Relaxed structures from a DFT study of these cases:
- an O vacancy with added N near the interface of amorphous Al2O3 on β-Ga2O3(-201)
- an O vacancy near the interface of amorphous Al2O3 on β-Ga2O3(-201)

They can include metastable forms and reference structures, such as a clean host or a free molecule. Learned potentials proposed many of the starting structures, and made any amorphous part.

A periodic cell (Al48Ga60NO161, charge +1), relaxed in r2SCAN:
270
Lattice="10.5862 0 0 0.3246 10.5813 0 0 0 25.3893" pbc="T T T"
Al 0.479 9.947 0.039
Ga 5.975 8.693 0.126
Ga 3.689 6.662 0.225
Ga 7.842 0.155 0.428
Ga 9.89 2.265 0.361
Ga 1.704 4.241 0.447
O 3.393 4.858 0.823
O 5.457 6.947 0.781
O 7.616 9.082 1.032
O 1 2.677 1.087
O 6.216 4.02 1.148
O 0.418 5.524 1.078
O 4.772 9.957 1.102
O 9.603 0.479 1.186
O 3.895 1.919 1.232
O 8.399 6.14 1.168
O 6.653 1.437 1.256
O 2.615 7.695 1.285
O 10.495 8.497 1.317
O 1.858 10.433 1.319
O 8.827 3.391 1.421
Ga 6.462 5.885 2.019
Ga 4.347 3.759 2.09
Ga 2.082 1.6 2.236
Ga 1.046 7.184 2.25
Ga 8.695 8.025 2.189
Ga 3.221 9.275 2.167
Ga 5.075 0.789 2.415
Ga 7.275 2.896 2.475
Ga 9.383 4.946 2.49
Ga 10.846 10.108 2.638
O 4.946 5.306 3.128
O 2.771 3.205 3.169
O 7.124 7.359 3.155
O 3.321 0.382 3.296
O 5.509 2.522 3.332
O 9.898 6.71 3.267
O 7.665 4.633 3.361
O 2.077 6.025 3.434
O 4.289 8.184 3.421
O 1.492 8.826 3.413
O 0.633 1.073 3.495
O 9.261 9.443 3.462
O 6.456 10.252 3.511
O 8.324 1.761 3.602
O 10.524 3.925 3.58
Ga 3.789 6.489 3.958
Ga 5.989 8.53 4.016
Ga 1.664 4.351 4.074
Ga 7.794 0.097 4.159
Ga 10.009 2.259 4.153
Ga 9.749 6.865 5.137
Ga 3.186 0.507 5.153
Ga 5.372 2.633 5.191
Ga 7.553 4.751 5.21
Ga 1.376 8.936 5.252
O 4.886 0.946 5.721
O 9.256 5.191 5.74
O 7.066 3.067 5.762
O 0.842 7.262 5.753
O 3.06 9.42 5.758
O 4.216 3.823 5.945
O 1.486 4.471 5.942
O 3.662 6.59 5.869
O 5.857 8.693 5.902
O 7.679 0.241 6.002
O 2.051 1.695 5.971
O 9.86 2.371 6.005
O 6.402 5.943 5.951
O 8.599 8.034 5.954
O 10.784 10.142 5.992
Ga 4.844 5.363 6.942
Ga 4.091 8.33 6.938
Ga 0.492 1.113 6.986
Ga 8.095 2.006 7.017
Ga 2.669 3.233 6.971
Ga 10.277 4.122 6.991
Ga 1.89 6.211 6.96
Ga 7.045 7.467 6.959
Ga 9.222 9.564 6.989
Ga 6.245 10.461 6.97
O 9.302 0.749 8.011
O 6.536 1.419 8.014
O 0.902 2.878 7.999
O 8.723 3.546 8.032
O 3.095 5.002 7.99
O 0.342 5.632 8.023
O 5.269 7.102 7.978
O 2.519 7.756 7.964
O 7.447 9.202 7.993
O 4.708 9.868 7.983
O 1.519 0.045 8.229
O 3.702 2.174 8.214
O 5.877 4.305 8.224
O 8.067 6.404 8.234
O 10.246 8.495 8.24
Ga 3.224 0.482 8.748
Ga 5.387 2.624 8.776
Ga 7.564 4.737 8.81
Ga 9.764 6.816 8.806
Ga 1.365 8.934 8.764
Ga 0.759 3.018 9.849
Ga 5.153 7.221 9.837
Ga 7.326 9.319 9.847
Ga 9.172 0.871 9.861
Ga 2.952 5.124 9.851
O 0.273 1.337 10.427
O 2.456 3.447 10.418
O 4.64 5.562 10.445
O 6.835 7.65 10.45
O 9.008 9.773 10.436
O 3.098 0.608 10.614
O 8.021 2.074 10.644
O 5.265 2.739 10.646
O 3.981 8.406 10.608
O 1.222 9.056 10.63
O 6.166 10.529 10.608
O 10.191 4.201 10.666
O 7.45 4.86 10.691
O 1.796 6.306 10.668
O 9.631 6.933 10.687
Ga 1.323 0.241 11.61
Ga 6.453 1.487 11.623
Ga 3.51 2.374 11.642
Ga 2.43 7.841 11.642
Ga 4.611 9.95 11.601
Ga 8.639 3.614 11.669
Ga 5.663 4.495 11.694
Ga 0.235 5.732 11.699
Ga 7.859 6.577 11.73
Ga 10.059 8.698 11.665
O 1.974 1.76 12.639
O 2.838 9.574 12.647
O 10.678 10.252 12.64
O 4.705 1.133 12.705
O 6.874 3.242 12.719
O 4.101 3.917 12.673
O 6.287 6.023 12.731
O 8.511 8.114 12.689
O 7.481 0.417 12.847
O 0.642 7.501 12.792
O 5.641 8.885 12.834
O 9.672 2.562 12.886
O 1.265 4.661 12.874
O 9.061 5.324 12.861
O 3.421 6.827 12.952
Ga 0.81 2.965 13.345
Ga 9.186 0.865 13.363
Ga 2.944 5.123 13.447
Ga 7.336 9.309 13.363
Ga 5.119 7.244 13.454
Al 2.734 9.694 14.407
Al 4.62 1.146 14.499
Al 6.772 3.286 14.491
Al 0.507 7.63 14.599
Al 9.107 5.446 14.68
O 4.389 10.098 14.922
O 6.249 1.67 15.016
O 1.261 0.22 15.146
O 9.015 0.909 15.195
O 0.817 2.88 15.188
N 8.435 3.703 15.239
O 5.62 4.473 15.223
O 10.738 5.97 15.151
O 2.105 8.221 15.16
O 7.247 9.389 15.232
O 2.865 5.047 15.259
O 7.96 6.634 15.334
O 5.292 7.333 15.318
O 3.538 2.283 15.36
O 9.927 8.736 15.441
Al 6.363 6.012 15.891
Al 7.198 0.468 16.009
Al 1.909 1.664 15.971
Al 4.027 3.89 16.111
Al 9.88 2.773 16.196
Al 5.491 8.993 16.174
Al 10.448 10.362 16.184
Al 8.406 8.147 16.357
Al 1.395 5.204 16.465
O 8.078 3.056 16.649
O 5.577 0.084 16.99
Al 2.293 8.332 16.962
O 0.074 1.393 17.131
O 10.576 4.193 17.196
O 3.907 9.028 17.261
O 8.645 10.464 17.291
O 2.671 4.21 17.435
O 1.491 6.807 17.363
O 6.757 8.134 17.358
O 2.582 1.02 17.538
O 6.83 5.397 17.464
O 0.985 9.48 17.46
O 5.092 3.56 17.674
O 9.3 7.212 17.7
Al 4.069 0.121 17.903
Al 6.938 3.62 18.053
Al 1.048 0.447 18.297
Al 8.181 6.026 18.401
Al 3.814 4.169 18.738
Al 0.331 7.454 18.716
Al 7.801 0.526 18.899
Al 10.231 4.158 18.924
O 6.73 1.992 18.961
O 8.47 4.338 18.96
Al 6.618 8.315 19.135
O 4.432 0.484 19.624
O 10.711 5.787 19.569
O 2.092 7.937 19.626
O 4.181 5.616 19.654
O 4.911 8.399 19.705
O 7.483 6.87 19.765
O 7.534 9.663 19.765
O 9.159 0.714 19.931
O 0.468 2.909 19.858
O 10.292 8.615 19.937
O 1.179 0.196 19.961
O 3.502 2.963 19.986
Al 3.606 7.226 20.128
Al 5.275 2.112 20.192
Al 1.955 3.092 20.816
Al 4.438 9.775 20.801
Al 10.55 1.301 20.932
O 5.856 3.753 20.883
Al 1.238 9.127 20.87
Al 9.075 9.617 20.925
Al 5.05 5.329 21.317
Al 0.344 5.844 21.321
Al 8.003 6.523 21.431
O 1.684 4.681 21.668
O 9.258 5.258 21.844
O 4.108 6.887 21.8
O 2.938 9.459 21.763
O 5.473 1.499 21.893
O 10.628 10.255 21.941
O 1.588 1.847 21.953
O 0.924 7.351 22.009
O 8.669 8.053 21.962
O 6.419 6.249 22.09
O 5.568 9.344 22.078
O 9.521 2.229 22.25
O 8.171 10.576 22.333
Al 6.184 0.095 22.745
Al 5.637 3.141 22.721
O 4.308 4.395 22.707
Al 5.496 7.666 22.833
Al 8.914 3.753 22.905
Al 9.281 0.668 23.241
Al 2.678 4.767 23.167
O 7.207 3.71 23.465
Al 3.119 9.428 23.562
Al 1.751 1.736 23.683
Al 1.003 7.382 23.747
Al 8.643 8.296 23.716
O 6.93 7.972 24
O 3.07 0.549 24.095
O 2.082 3.422 24.151
O 2.229 6.146 24.208
O 4.285 8.181 24.187
O 9.89 7.046 24.255
O 1.543 8.967 24.267
O 0.253 1.042 24.367
O 5.287 2.418 24.366
O 9.765 4.157 24.419
O 9.43 9.741 24.417
O 6.209 10.511 24.495
O 8.272 1.685 24.683
Al 4.504 0.985 25.141
Al 6.824 2.89 25.131
Al 9.601 5.664 25.312

A periodic cell (Al48Ga60NO161, charge +2, net moment 1 μB), relaxed in r2SCAN:
270
Lattice="10.5862 0 0 0.3246 10.5813 0 0 0 25.3893" pbc="T T T"
Al 0.491 9.946 0.042
Ga 5.983 8.685 0.105
Ga 3.705 6.659 0.243
Ga 7.857 0.147 0.439
Ga 9.904 2.259 0.369
Ga 1.734 4.245 0.422
O 3.417 4.855 0.823
O 5.472 6.944 0.772
O 7.623 9.069 1.012
O 1.025 2.679 1.054
O 0.448 5.526 1.054
O 4.784 9.963 1.092
O 9.613 0.477 1.188
O 6.213 4.024 1.191
O 8.415 6.132 1.162
O 6.675 1.437 1.278
O 3.89 1.906 1.269
O 2.621 7.699 1.278
O 10.504 8.496 1.311
O 1.868 10.434 1.319
O 8.79 3.382 1.388
Ga 6.457 5.883 2.033
Ga 4.348 3.76 2.114
Ga 2.089 1.604 2.24
Ga 1.052 7.181 2.245
Ga 8.702 8.019 2.184
Ga 3.221 9.274 2.177
Ga 5.074 0.79 2.451
Ga 7.277 2.893 2.528
Ga 9.374 4.944 2.485
Ga 10.854 10.105 2.64
O 4.946 5.311 3.141
O 7.13 7.355 3.148
O 2.769 3.208 3.176
O 3.325 0.368 3.308
O 9.904 6.704 3.258
O 5.512 2.516 3.354
O 7.675 4.63 3.373
O 2.079 6.026 3.428
O 4.296 8.179 3.413
O 1.499 8.823 3.411
O 0.641 1.076 3.487
O 9.266 9.438 3.452
O 6.469 10.241 3.509
O 8.34 1.752 3.61
O 10.523 3.914 3.552
Ga 3.786 6.492 3.967
Ga 5.994 8.523 4.018
Ga 1.656 4.357 4.071
Ga 7.804 0.087 4.165
Ga 10.022 2.255 4.163
Ga 9.749 6.863 5.13
Ga 3.185 0.5 5.164
Ga 5.372 2.629 5.214
Ga 7.557 4.75 5.223
Ga 1.375 8.932 5.252
O 4.887 0.938 5.726
O 9.263 5.188 5.736
O 0.84 7.259 5.749
O 7.07 3.063 5.764
O 3.057 9.413 5.762
O 4.212 3.822 5.947
O 1.48 4.468 5.937
O 6.398 5.942 5.946
O 3.656 6.588 5.871
O 8.597 8.033 5.943
O 5.854 8.69 5.899
O 7.68 0.239 6.004
O 2.049 1.692 5.969
O 9.864 2.371 6.007
O 10.783 10.144 5.982
Ga 4.84 5.363 6.94
Ga 4.088 8.327 6.941
Ga 0.493 1.109 6.986
Ga 8.098 2.001 7.02
Ga 2.664 3.23 6.968
Ga 10.279 4.12 6.992
Ga 1.886 6.209 6.958
Ga 7.043 7.466 6.952
Ga 9.223 9.561 6.981
Ga 6.244 10.456 6.973
O 9.304 0.746 8.01
O 6.537 1.416 8.017
O 0.904 2.874 7.999
O 8.725 3.543 8.031
O 3.089 4.995 7.986
O 0.342 5.628 8.025
O 5.265 7.099 7.973
O 2.517 7.749 7.967
O 7.446 9.198 7.986
O 4.705 9.863 7.987
O 1.516 0.044 8.235
O 3.695 2.169 8.211
O 5.872 4.303 8.218
O 8.063 6.403 8.224
O 10.247 8.498 8.229
Ga 3.223 0.479 8.753
Ga 5.38 2.621 8.767
Ga 7.561 4.736 8.795
Ga 9.761 6.819 8.788
Ga 1.365 8.93 8.762
Ga 0.762 3.006 9.845
Ga 2.945 5.115 9.843
Ga 5.141 7.221 9.828
Ga 7.319 9.318 9.836
Ga 9.172 0.859 9.857
O 0.263 1.337 10.445
O 2.451 3.442 10.429
O 4.63 5.561 10.436
O 6.824 7.651 10.441
O 8.998 9.766 10.433
O 3.087 0.609 10.623
O 5.254 2.734 10.636
O 3.969 8.4 10.603
O 1.219 9.047 10.628
O 6.149 10.521 10.596
O 8.027 2.061 10.658
O 10.194 4.175 10.678
O 7.448 4.853 10.674
O 1.794 6.292 10.672
O 9.634 6.935 10.667
Ga 1.319 0.233 11.609
Ga 6.438 1.477 11.602
Ga 2.427 7.83 11.641
Ga 4.603 9.937 11.596
Ga 3.499 2.369 11.65
Ga 8.632 3.604 11.659
Ga 5.652 4.495 11.662
Ga 0.234 5.722 11.679
Ga 7.853 6.578 11.694
Ga 10.057 8.688 11.653
O 2.833 9.568 12.643
O 10.67 10.248 12.628
O 4.7 1.127 12.703
O 1.956 1.758 12.661
O 6.845 3.243 12.694
O 4.103 3.911 12.682
O 6.292 6.008 12.722
O 8.51 8.099 12.687
O 7.449 0.405 12.83
O 9.072 5.356 12.799
O 0.644 7.5 12.791
O 5.624 8.868 12.837
O 1.247 4.654 12.896
O 9.621 2.586 12.978
O 3.418 6.816 12.955
Ga 9.158 0.842 13.345
Ga 7.325 9.291 13.346
Ga 0.787 2.958 13.36
Ga 2.937 5.114 13.453
Ga 5.122 7.218 13.46
Al 6.625 3.333 14.438
Al 2.736 9.688 14.397
Al 4.646 1.129 14.491
Al 9.144 5.51 14.579
Al 0.525 7.636 14.593
O 4.384 10.099 14.927
O 6.262 1.692 15.021
O 1.263 0.215 15.149
N 8.3 3.869 15.15
O 8.953 0.77 15.154
O 0.86 2.88 15.236
O 5.556 4.506 15.246
O 10.752 5.975 15.151
O 2.117 8.218 15.163
O 7.231 9.349 15.222
O 3.573 2.285 15.341
O 2.861 5.058 15.271
O 5.286 7.319 15.327
O 7.952 6.578 15.363
O 9.93 8.698 15.452
Al 1.998 1.622 15.925
Al 7.221 0.436 15.969
Al 6.338 6.004 15.959
Al 4.01 3.891 16.143
Al 5.496 8.977 16.165
Al 10.402 10.342 16.198
O 8.394 3.126 16.291
Al 8.407 8.121 16.35
Al 10.153 2.849 16.434
Al 1.443 5.261 16.485
O 5.591 0.062 16.979
Al 2.303 8.342 16.96
O 0.044 1.358 17.203
O 10.643 4.292 17.3
O 3.916 9.025 17.267
O 8.641 10.442 17.291
O 2.643 4.195 17.436
O 1.509 6.829 17.388
O 6.756 8.092 17.354
O 2.594 1.007 17.525
O 6.779 5.356 17.539
O 0.98 9.469 17.461
O 5.022 3.532 17.697
O 9.308 7.203 17.698
Al 4.09 0.113 17.893
Al 1.074 0.413 18.303
Al 8.186 6.017 18.374
Al 6.681 3.755 18.581
Al 0.328 7.491 18.726
Al 3.76 4.156 18.762
Al 7.785 0.508 18.893
O 6.692 1.933 18.98
Al 10.232 4.217 19.018
O 8.475 4.321 18.955
Al 6.613 8.295 19.131
O 4.409 0.474 19.633
O 4.04 5.655 19.614
O 10.7 5.837 19.617
O 2.065 7.994 19.631
O 4.903 8.378 19.711
O 7.494 6.854 19.752
O 7.518 9.646 19.762
O 9.134 0.717 19.937
O 0.446 2.93 19.895
O 10.276 8.641 19.941
O 1.171 0.218 19.973
O 3.468 2.945 20.02
Al 3.548 7.25 20.137
Al 5.213 2.1 20.151
O 5.872 3.938 20.257
Al 4.417 9.752 20.789
Al 10.524 1.307 20.936
Al 1.931 3.089 20.852
Al 1.217 9.151 20.887
Al 9.059 9.627 20.925
Al 5.079 5.353 21.169
Al 0.348 5.865 21.362
Al 8.019 6.528 21.422
O 1.696 4.697 21.675
O 4.115 6.865 21.789
O 2.933 9.452 21.766
O 5.54 1.657 21.888
O 9.257 5.252 21.854
O 10.618 10.265 21.947
O 1.567 1.843 21.977
O 6.419 6.227 22.041
O 0.939 7.371 22.024
O 8.674 8.054 21.96
O 5.561 9.389 22.068
O 7.84 0.005 22.329
O 9.5 2.232 22.254
O 4.373 4.317 22.516
Al 6.184 0.139 22.73
Al 5.506 7.67 22.812
Al 5.599 3.11 22.946
Al 8.909 3.75 22.923
Al 2.757 4.785 23.118
Al 9.28 0.669 23.248
O 7.19 3.709 23.486
Al 3.133 9.437 23.565
Al 1.764 1.747 23.701
Al 8.658 8.291 23.716
Al 1.038 7.383 23.762
O 6.937 7.961 23.974
O 3.088 0.559 24.098
O 2.174 3.438 24.123
O 2.298 6.149 24.18
O 9.916 7.044 24.248
O 4.31 8.196 24.172
O 1.563 8.973 24.274
O 0.26 1.049 24.371
O 9.777 4.155 24.418
O 9.439 9.74 24.414
O 5.284 2.421 24.505
O 6.212 10.528 24.476
O 8.277 1.677 24.685
Al 4.498 0.935 25.203
Al 6.876 2.866 25.243
Al 9.623 5.665 25.31

A periodic cell (Al48Ga60NO161, charge +1), relaxed in r2SCAN:
270
Lattice="10.5862 0 0 0.3246 10.5813 0 0 0 25.3893" pbc="T T T"
Al 0.503 9.942 0.032
Ga 5.991 8.684 0.09
Ga 3.712 6.662 0.227
Ga 7.87 0.145 0.432
Ga 9.916 2.264 0.357
Ga 1.748 4.248 0.396
O 3.427 4.856 0.819
O 5.48 6.944 0.769
O 1.039 2.684 1.043
O 7.631 9.068 1.005
O 0.461 5.525 1.05
O 4.792 9.961 1.086
O 9.627 0.477 1.181
O 6.225 4.021 1.185
O 8.425 6.129 1.163
O 6.683 1.434 1.273
O 3.9 1.905 1.261
O 2.632 7.695 1.277
O 10.513 8.494 1.312
O 1.878 10.431 1.315
O 8.81 3.379 1.399
Ga 6.464 5.884 2.03
Ga 4.354 3.761 2.111
Ga 2.096 1.606 2.232
Ga 1.062 7.177 2.244
Ga 8.71 8.019 2.182
Ga 3.232 9.273 2.175
Ga 5.083 0.789 2.445
Ga 7.287 2.892 2.523
Ga 9.384 4.942 2.489
Ga 10.862 10.104 2.635
O 4.954 5.311 3.139
O 7.137 7.357 3.147
O 2.778 3.207 3.175
O 3.332 0.37 3.305
O 9.911 6.703 3.261
O 5.519 2.517 3.352
O 7.68 4.629 3.375
O 2.089 6.024 3.43
O 4.306 8.178 3.413
O 1.505 8.824 3.412
O 9.272 9.44 3.45
O 0.647 1.077 3.481
O 6.477 10.24 3.507
O 8.348 1.75 3.61
O 10.535 3.913 3.556
Ga 3.795 6.492 3.973
Ga 6.002 8.522 4.024
Ga 1.667 4.355 4.077
Ga 7.811 0.086 4.171
Ga 10.029 2.254 4.167
Ga 9.752 6.864 5.137
Ga 3.187 0.503 5.165
Ga 5.374 2.631 5.216
Ga 7.56 4.751 5.229
Ga 1.378 8.935 5.256
O 4.892 0.937 5.72
O 9.268 5.187 5.734
O 0.847 7.259 5.747
O 7.075 3.061 5.761
O 3.064 9.412 5.757
O 1.486 4.471 5.942
O 3.664 6.59 5.876
O 5.86 8.689 5.904
O 7.682 0.237 6.008
O 2.051 1.695 5.974
O 9.867 2.371 6.011
O 4.216 3.824 5.952
O 6.402 5.942 5.955
O 8.599 8.033 5.951
O 10.783 10.144 5.988
Ga 4.09 8.329 6.95
Ga 0.493 1.112 6.999
Ga 8.097 2.004 7.029
Ga 2.667 3.233 6.983
Ga 10.279 4.123 7.002
Ga 4.845 5.363 6.958
Ga 1.888 6.212 6.968
Ga 7.047 7.465 6.97
Ga 9.224 9.561 6.998
Ga 6.246 10.458 6.98
O 9.301 0.748 8.018
O 6.534 1.42 8.015
O 0.902 2.879 8.007
O 8.722 3.549 8.033
O 3.092 5.001 7.996
O 0.34 5.634 8.025
O 5.267 7.101 7.986
O 2.516 7.757 7.966
O 7.446 9.199 7.998
O 4.705 9.868 7.985
O 1.523 0.038 8.228
O 3.706 2.168 8.213
O 5.881 4.298 8.226
O 8.07 6.396 8.234
O 10.25 8.49 8.237
Ga 3.224 0.481 8.761
Ga 5.387 2.622 8.793
Ga 7.564 4.734 8.828
Ga 9.763 6.815 8.819
Ga 1.364 8.932 8.777
Ga 9.16 0.874 9.874
Ga 0.748 3.021 9.863
Ga 2.945 5.124 9.864
Ga 5.145 7.219 9.852
Ga 7.316 9.32 9.858
O 0.266 1.334 10.424
O 2.45 3.443 10.417
O 4.637 5.556 10.447
O 6.832 7.647 10.45
O 9.002 9.77 10.433
O 3.086 0.608 10.622
O 8.007 2.079 10.649
O 3.968 8.407 10.61
O 1.213 9.056 10.637
O 6.152 10.531 10.61
O 5.257 2.74 10.656
O 10.176 4.203 10.672
O 7.442 4.86 10.702
O 1.785 6.306 10.672
O 9.624 6.935 10.694
Ga 1.309 0.244 11.621
Ga 6.44 1.49 11.638
Ga 4.599 9.949 11.613
Ga 3.495 2.375 11.654
Ga 8.624 3.617 11.691
Ga 5.654 4.494 11.717
Ga 0.222 5.733 11.714
Ga 7.849 6.577 11.744
Ga 2.42 7.84 11.654
Ga 10.047 8.699 11.675
O 1.954 1.765 12.644
O 10.662 10.255 12.643
O 4.689 1.129 12.708
O 6.863 3.244 12.744
O 4.085 3.919 12.676
O 6.274 6.029 12.733
O 8.499 8.117 12.694
O 2.824 9.575 12.653
O 7.469 0.411 12.841
O 0.633 7.501 12.797
O 5.627 8.877 12.839
O 9.661 2.556 12.89
O 1.256 4.656 12.877
O 9.05 5.33 12.873
O 3.414 6.824 12.958
Ga 9.167 0.865 13.375
Ga 0.792 2.967 13.368
Ga 7.32 9.308 13.372
Ga 2.931 5.123 13.46
Ga 5.109 7.239 13.479
Al 2.716 9.7 14.414
Al 4.605 1.145 14.504
Al 6.766 3.292 14.534
Al 0.494 7.624 14.607
Al 9.086 5.441 14.705
O 4.372 10.096 14.926
O 6.231 1.667 15.016
O 1.238 0.226 15.15
O 8.977 0.895 15.201
O 0.783 2.888 15.208
O 5.598 4.483 15.226
O 10.725 5.968 15.158
O 2.092 8.223 15.164
O 7.227 9.392 15.234
O 3.506 2.278 15.343
N 8.418 3.719 15.275
O 2.851 5.046 15.269
O 5.278 7.328 15.338
O 7.938 6.626 15.375
O 9.913 8.733 15.434
Al 6.34 5.996 15.937
Al 7.186 0.48 16.016
Al 1.882 1.674 15.975
Al 4.009 3.873 16.114
Al 9.843 2.802 16.239
Al 5.48 8.994 16.178
Al 10.423 10.361 16.184
Al 8.392 8.168 16.366
Al 1.387 5.201 16.479
O 8.062 3.09 16.7
O 5.564 0.082 16.991
Al 2.282 8.334 16.965
O 0.045 1.392 17.14
O 10.563 4.213 17.216
O 3.893 9.034 17.27
O 8.64 10.407 17.281
O 2.64 4.186 17.438
O 1.483 6.811 17.37
O 6.744 8.144 17.364
O 2.563 1.022 17.537
O 6.755 5.412 17.54
O 0.967 9.477 17.462
O 5.038 3.505 17.637
O 9.291 7.221 17.703
Al 4.055 0.132 17.894
Al 1.03 0.445 18.291
Al 6.796 3.692 18.355
Al 8.165 6.034 18.386
Al 3.809 4.152 18.731
Al 0.316 7.465 18.708
Al 7.807 0.495 18.882
O 6.724 1.911 18.945
Al 10.221 4.18 18.937
O 8.474 4.379 19.011
Al 6.609 8.318 19.131
O 4.418 0.488 19.629
O 4.061 5.661 19.584
O 10.724 5.803 19.578
O 2.074 7.985 19.617
O 4.902 8.39 19.712
O 7.489 6.89 19.76
O 7.528 9.654 19.776
O 9.155 0.702 19.927
O 0.442 2.917 19.872
O 10.282 8.621 19.94
O 1.173 0.212 19.959
O 3.484 2.948 19.992
Al 5.264 2.129 20.111
Al 3.561 7.245 20.121
O 5.882 3.922 20.19
Al 1.942 3.084 20.804
Al 4.418 9.767 20.778
Al 10.538 1.308 20.922
Al 1.227 9.147 20.858
Al 9.07 9.616 20.918
Al 5.112 5.327 21.116
Al 0.362 5.841 21.32
Al 8.031 6.519 21.408
O 1.71 4.682 21.651
O 4.128 6.848 21.773
O 2.935 9.45 21.756
O 5.569 1.655 21.866
O 9.275 5.254 21.857
O 10.63 10.258 21.941
O 1.58 1.847 21.953
O 6.433 6.209 22.032
O 0.946 7.343 22.007
O 8.683 8.047 21.959
O 5.557 9.388 22.067
O 9.511 2.226 22.252
O 8.177 10.576 22.332
O 4.394 4.312 22.491
Al 6.192 0.137 22.712
Al 5.511 7.653 22.79
Al 5.615 3.105 22.921
Al 8.923 3.751 22.91
Al 2.777 4.783 23.083
Al 9.295 0.661 23.235
O 7.204 3.703 23.482
Al 3.139 9.428 23.549
Al 1.775 1.747 23.675
Al 1.042 7.369 23.74
Al 8.665 8.288 23.708
O 6.942 7.955 23.965
O 3.094 0.552 24.087
O 2.191 3.437 24.104
O 2.306 6.135 24.169
O 9.923 7.042 24.25
O 4.314 8.183 24.164
O 1.57 8.958 24.266
O 0.275 1.046 24.361
O 9.784 4.146 24.42
O 9.45 9.736 24.412
O 5.29 2.419 24.487
O 6.218 10.526 24.465
O 8.287 1.676 24.686
Al 4.505 0.934 25.189
Al 6.879 2.863 25.227
Al 9.633 5.662 25.308
